First-principles data

According to r2SCAN+rVV10, the reaction O-H* + MoO2Cl2 → O-MoO2Cl* + HCl at a full inhibitor layer of butanethiol (bound by BuSH + OH* → C4H9S* + H2O; 3.8 per nm²), less one molecule per cell, on (-111) facet of monoclinic HfO2 bearing 2.3 terminal and 2.3 bridging hydroxyl (OH) groups per square nanometer (cell footprint 1.31 nm²) (remark: not checked against measurements) has a reaction energy to the fully separated products, referenced to the separated reactants of -0.04 eV.
According to r2SCAN+rVV10, the reaction AlHMe2 → AlC2H6* + H* (AlHMe2 = hydridodimethylaluminium) on a-SiO2 slab with 4.1 surface OH per nm² (cell footprint 1.45 nm²) (remark: one patch of a glass that a learned potential made; the slab has a lower form) has a d_H-Si (new bond, product state) of 1.47 Å.
At the transition-state theory on r2SCAN+rVV10 level, triisobutylaluminium adsorbed on a full inhibitor layer of (dimethylamino)trimethylsilane (bound by SiMe3(NMe2) → SiC5H14N* + ½ H2; 2.0 per nm²) on pristine W(110) (cell footprint 1.48 nm²) (remark: not checked against measurements; with estimated vibrations) shows an Arrhenius Ea for molecular desorption at 250 °C of 0.73 eV, a log10 A (s⁻¹), molecular desorption, 250 °C of 19.4, a log10 of the rate coefficient for molecular desorption in s⁻¹ at 150 °C of 10.7 and a log10 of the rate coefficient for molecular desorption in s⁻¹ at 250 °C of 12.4.
According to r2SCAN+rVV10, the reaction Ru(dmbd)(CO)3 → Ru(dmbd)(CO)2* + CO* (Ru(dmbd)(CO)3 = tricarbonyl(2,3-dimethylbutadiene)ruthenium) on clean c-TaN(100), distorted (cell footprint 1.54 nm²) (remark: not checked against measurements; a structure isn't fully relaxed; its electronic state is in doubt; the ideal slab's distortion is peculiar to this cell) has a reaction energy to the adsorbed products relative to the separated reactants (annealed surface) of -2.95 eV.
At the r2SCAN+rVV10 level, MoO2Cl2 adsorbed on a full inhibitor layer of pyridine (bound by pyridine → C5H4N* + H*; 2.0 per nm²) on amorphous MoO3 with 4.1 OH per nm² (a model of molybdenum's native oxide) (1.46 nm² cell) (remark: not checked against measurements; a structure isn't fully relaxed; its electronic state is in doubt; one patch of a glass that a learned potential made) shows an energy change on adsorption of the intact molecule (negative if bound) of -1.73 eV.
At the RPBE//r2SCAN+rVV10 level, the reaction Cu(dmap)2 → C10H23CuN2O2* + H* (by C-H scission; Cu(dmap)2 = bis(1-dimethylamino-2-propoxo)copper) on bare Cu(111) (1.48 nm² cell) (remark: r2SCAN+rVV10 missed its lab check on barriers) shows a ΔETS (vs. separated reactants) of 0.97 eV.
According to transition-state theory on rev-vdW-DF2//r2SCAN+rVV10, the reaction [C5H7N2]* + Ru(tmm)(CO)3 → [C5H7N2]Ru(tmm)(CO)2* + CO (Ru(tmm)(CO)3 = tricarbonyl(trimethylenemethane)ruthenium) at a full inhibitor layer of 1,3-dimethylimidazol-2-ylidene (bound by IMe → C5H7N2* + ½ H2; 3.4 per nm²), less one molecule per cell, on clean TiN (100) facet (10 Pa gas pressure, 1.78 nm² cell) (remark: not checked against measurements; from a constrained structure, not a true saddle; with estimated vibrations) has a lg(k/s⁻¹) for the reaction starting from the adsorbed state, 250 °C of -23.7.
According to transition-state theory on optB88-vdW//r2SCAN+rVV10, the reaction Ru(EtCp)2 → C14H17Ru* + H* (by C-H scission, on the surface's metal atoms; Ru(EtCp)2 = bis(ethylcyclopentadienyl)ruthenium) at a full inhibitor layer of aniline (bound by aniline → C6H6N* + ½ H2; 4.0 per nm²) on 0.25 ML O(hcp)/Ru(0001) in the (2×2) phase (10 Pa gas pressure, 1.76 nm² cell) (remark: not checked against measurements; assumes that the H is carried off; with estimated vibrations) has a common logarithm of the net per-site reaction rate in s⁻¹ at 150 °C, competition from other reactions ignored of -14.4, a common logarithm of the net per-site reaction rate in s⁻¹ at 250 °C, competition from other reactions ignored of -11.7 and a common logarithm of the net per-site reaction rate in s⁻¹ at 350 °C, competition from other reactions ignored of -9.8.
According to transition-state theory on r2SCAN+rVV10, the reaction Ru(CO)3(tmm·H)* + H2 → Ru(CO)2(tmm·H)(H2)* + CO on Si(100)-(2×1), with one H on each dimer atom, carrying the product of Si-H* + Ru(tmm)(CO)3 → Si-Ru(CO)3(tmm·H)* (1.18 nm² cell, gas at 10 Pa) (remark: not checked against measurements; from a constrained structure, not a true saddle; the precursor's own reaction is doubtful; with estimated vibrations) has a common logarithm of the net per-site reaction rate in s⁻¹ at 150 °C, competition from other reactions ignored of -13.7, a common logarithm of the net per-site reaction rate in s⁻¹ at 250 °C, competition from other reactions ignored of -10.4, a common logarithm of the net per-site reaction rate in s⁻¹ at 350 °C, competition from other reactions ignored of -8.2 and a common logarithm of the net per-site reaction rate in s⁻¹ at 450 °C, competition from other reactions ignored of -6.6.
According to transition-state theory on ωB97M-V//r2SCAN+rVV10, MoF6 adsorbed on hydroxylated (0001) surface of hexagonal La2O3 with 10.0 OH groups per nm² (cell footprint 1.20 nm²) (remark: not checked against measurements; includes a surface proton's move; the slab has a lower form; the surface has many forms, and lower ones may exist) has an Arrhenius Ea for molecular desorption at 250 °C of 3.43 eV, a log10 of the rate coefficient for molecular desorption in s⁻¹ at 150 °C of -22.0, a log10 of the rate coefficient for molecular desorption in s⁻¹ at 250 °C of -14.2, a log10 of the rate coefficient for molecular desorption in s⁻¹ at 350 °C of -8.9 and a log10 of the rate coefficient for molecular desorption in s⁻¹ at 450 °C of -5.1.
According to transition-state theory on optB88-vdW//r2SCAN+rVV10, the reaction [C4H9S]* + Hf(NMe2)4 → NMe2* + [C4H9S]Hf(NMe2)3 (Hf(NMe2)4 = tetrakis(dimethylamido)hafnium) at a full inhibitor layer of butanethiol (bound by BuSH → C4H9S* + H*; 2.5 per nm²), less one molecule per cell, on clean TiC (100) facet (10 Pa gas pressure, 1.21 nm² cell) (remark: not checked against measurements; from a constrained structure, not a true saddle; with estimated vibrations) has a log kb (base 10, backward reaction, s⁻¹) at 250 °C of 10.2 and a log10 of the reactive uptake coefficient at 250 °C of -9.7.
According to transition-state theory on optB88-vdW//r2SCAN+rVV10, the reaction Hf(NMe2)4 → C8H23HfN4* + H* (by C-H scission, on the surface's metal atoms; Hf(NMe2)4 = tetrakis(dimethylamido)hafnium) at a full inhibitor layer of aniline (bound by aniline → C6H6N* + ½ H2; 3.9 per nm²) on (2×1)-O/Mo(110) with 1/2 ML of O at 3-fold sites (10 Pa gas pressure, 1.82 nm² cell) (remark: not checked against measurements; a product has no bond to the surface, and might desorb; assumes that the H is carried off; the inhibitors move aside, over an unknown barrier; with estimated vibrations) has a common logarithm of the net per-site reaction rate in s⁻¹ at 150 °C, competition from other reactions ignored of -15.8, a common logarithm of the net per-site reaction rate in s⁻¹ at 250 °C, competition from other reactions ignored of -14.2 and a common logarithm of the net per-site reaction rate in s⁻¹ at 350 °C, competition from other reactions ignored of -13.1.
At the HSE06-D3(BJ)//r2SCAN+rVV10 with a ωB97M-V cluster correction level, the reaction Ge-H* + MoCl5 → Ge-Cl* + MoHCl4 on (2×1)-reconstructed Si0.5Ge0.5(100) with each dimer atom capped by one H (cell footprint 1.22 nm²) (remark: r2SCAN+rVV10 missed its lab check on barriers; one random arrangement of the alloy) shows a ΔETS (vs. separated reactants) of -0.31 eV.
At the r2SCAN+rVV10 level, the reaction MoF6 → MoF5* + F* (opening one of the surface's Si-N bonds) on β-Si3N4(0001) surface terminated with 6.0 Si-H and 6.0 NH groups per nm² (cell footprint 1.50 nm²) shows a dTS(Mo–N) of the bond formed in the reaction of 2.13 Å, a dTS(F–Si) of the bond formed in the reaction of 1.82 Å, a dTS(Mo–F) of the bond cleaved in the reaction of 2.20 Å, a dTS(N–Si) of the bond cleaved in the reaction of 2.12 Å and a lower bound for the imaginary normal-mode frequency of the first-order saddle point of 118 cm^-1.
According to r2SCAN+rVV10, MoO2Cl2 adsorbed on GaN(0001) with 0.75 ML OH + 0.25 ML H2O on the surface Ga atoms (cell footprint 1.05 nm²) (remark: includes a rearrangement of the surface; the polar slab has an unscreened field; the slab has a lower form) has a minimum Mo(molecule)–O(surface) distance of 1.80 Å, a minimum O(molecule)–Ga(surface) distance of 1.88 Å, a minimum Cl(molecule)–H(surface) distance of 2.08 Å, a maximum Mo-Cl bond strain in the molecule on adsorption of 11 % and a sum of the Bader net atomic charges over the adsorbed molecule of -0.48 e.
At the transition-state theory on optB88-vdW//r2SCAN+rVV10 level, MoCl5 adsorbed on a full inhibitor layer of trimethoxy(propyl)silane (bound by Si(nPr)(OMe)3 + H* → SiC5H13O2* + CH4O; 1.6 per nm²), less one molecule per cell, on a-Ta2O5 slab with 4.7 surface OH per nm² (cell footprint 1.27 nm²) (remark: not checked against measurements; one patch of a glass that a learned potential made; the slab has a lower form; with estimated vibrations) shows an Arrhenius Ea for molecular desorption at 400 °C of 1.42 eV, a log10 of the rate coefficient for molecular desorption in s⁻¹ at 250 °C of 4.0, a log10 of the rate coefficient for molecular desorption in s⁻¹ at 400 °C of 7.1 and a log10 of the rate coefficient for molecular desorption in s⁻¹ at 550 °C of 9.0.
At the transition-state theory on rev-vdW-DF2//r2SCAN+rVV10 (no better than guessing on published processes) level, the initial uptake of MoCl5 with no inhibitor on bare Mo(110) versus β-Si3N4(0001) with 6.0 Cl and 6.0 NH per nm² (10 Pa precursor partial pressure) (remark: this method missed its lab check on sticking probabilities; first steps on ideal surfaces, not a film's selectivity; this approach missed its lab check on selectivity; uptake on Mo(110) may be too high) shows a log10 of the adsorption rate ratio Mo(110)/chlorinated Si3N4 at 250 °C of 19.1 and a log10 of the adsorption rate ratio Mo(110)/chlorinated Si3N4 at 400 °C of 16.0.
At the transition-state theory on ωB97M-V//r2SCAN+rVV10 level, the reaction C4H9S* → C4H8 + SH* at a full inhibitor layer of butanethiol (bound by BuSH + OH* → C4H9S* + H2O; 5.5 per nm²) on (0001) facet of wurtzite-type ZnO bearing 5.6 bridging hydroxyl (OH) groups per square nanometer (cell footprint 1.44 nm²) (remark: r2SCAN+rVV10 missed its lab check on layers' densities and losses; the polar slab has an unscreened field) shows a common logarithm of the net per-site reaction rate in s⁻¹ at 150 °C, competition from other reactions ignored of -20.3, a common logarithm of the net per-site reaction rate in s⁻¹ at 250 °C, competition from other reactions ignored of -13.7, a common logarithm of the net per-site reaction rate in s⁻¹ at 350 °C, competition from other reactions ignored of -9.2 and a common logarithm of the net per-site reaction rate in s⁻¹ at 450 °C, competition from other reactions ignored of -6.0.
According to transition-state theory on r2SCAN+rVV10, the reaction MoOCl3* + H2 → MoHCl3(OH)* on a-TiO2 (4.1 OH/nm²) bearing O-MoOCl3* from O-H* + MoOCl4 → O-MoOCl3* + HCl (10 Pa gas pressure, 1.46 nm² cell) (remark: not checked against measurements; one patch of a glass that a learned potential made; with estimated vibrations) has a log10 of the pre-exponential factor for the reaction from the adsorbed state in s⁻¹ at 250 °C of 11.4 and a lg(k/s⁻¹) for the reaction starting from the adsorbed state, 250 °C of -4.9.
According to rev-vdW-DF2//r2SCAN+rVV10, the reaction HfCpCl3 → Hf(C5H5)Cl2* + Cl* (HfCpCl3 = trichloro(cyclopentadienyl)hafnium) on pristine Co(0001) (cell footprint 0.84 nm²) (remark: not checked against measurements) has an energy of the adsorbed products relative to the separated reactants of -1.93 eV.
At the r2SCAN+rVV10 level, H2 adsorbed on amorphous WO3 with 4.1 OH per nm² (a model of tungsten's native oxide), carrying the product of Mo(PhEt)2 → Mo(PhEt)* + PhEt (cell footprint 1.46 nm²) (remark: not checked against measurements; one patch of a glass that a learned potential made; the precursor's own reaction is doubtful) shows an energy change on adsorption of the intact molecule (negative if bound) of -0.11 eV.